We ran HSE06 hybrid DFT on Zn substituting for Li (9-fold site) in hexagonal Li3P [P63/mmc] (under +2% of biaxial strain in the (0001) plane, 1 in 54) and found that its computed widest gap in the density of states around EF is 0.822 eV, its computed ε(lowest unoccupied) − ε(highest occupied) is 0.000 eV and its maximum spin magnetic moment on a single atom is 0.050 Bohr magnetons.
When C substituting for N in a sheet of boron nitride (site fraction 1/16) is calculated with DFT (PBE), the E_vac − E_VBM is 5.43 eV.
When a neutral Ca vacancy in CaCuP [P63/mmc] (24-atom cell, from the pure elements) is calculated with r2SCAN meta-GGA, the ΔEf is 3.66 eV.
We ran DFT (PBEsol) on TaWN2 [Pmm2] and found that its cell volume per atom is 10.4 A^3/atom.
As measured, GaSe (phase not stated) has an ionisation energy of 5.4 eV. When a sheet of γ-GaSe [R3m] (1 layer) is calculated with r²SCAN+D3(BJ), the E_vac − E_VBM is 6.06 eV.
We ran rVV10 on the neutral S vacancy (6-fold site) in GeSb2S2Te2 [R3m] (28-site supercell, all Δμ = 0 relative to the elemental phases) and found that its ΔEf is 1.83 eV.
We ran DFT (PBE) on Si2GeO6 [C2] and found that its mixing energy relative to GeO2 and SiO2 in the P3121 structure is 11.30 meV/atom.
We ran SevenNet-0+D3(BJ) (machine-learned potential) on AgCuGa2O4 [P-6m2] and found that its formation energy from the elements is -1.34 eV atom⁻¹.